Simulation summary

Formula, Space group, System, measured, Method, Remark, Result
Y4Pd3, I-43d, (100) facet, -, DFT (r2SCAN), perhaps lowered by a distortion, surface energy 1.08 J m-2
SiSe (silicon monoselenide), Cmc21, -, -, hybrid DFT (HSE06), -, calculated direct band gap 1.55 eV; calculated Eg (with SOC) 1.44 eV
NiPdCuIn, Pmmm, "(100) facet, spin-restricted", -, DFT (r2SCAN), -, surface energy 1.63 J m-2
CaMgMo6Se8, P-1, -, -, DFT (r2SCAN), -, modulus of rigidity 32 GPa; Young's modulus E 79 GPa
NiP (nickel monophosphide), Cmc21, -, -, DFT (r2SCAN), -, ρ 6.08 g cm⁻³; energy relative to competing phases 45 meV/atom; energy of cohesion 4.46 eV atom⁻¹; D(EF) 0.37 per eV per atom
ScNb2Os4Al, P4/mmm, (201) facet, -, DFT (r2SCAN), -, surface energy 3.15 J m-2
Ga2S3, Cmc21, -, Ga2S3 (α): optical gap 3.42 eV (77 K), HSEsol, -, calculated band-gap energy 3.35 eV
CuSc5O8, C2, (100) facet, -, DFT (r2SCAN), -, surface energy 2.01 J m-2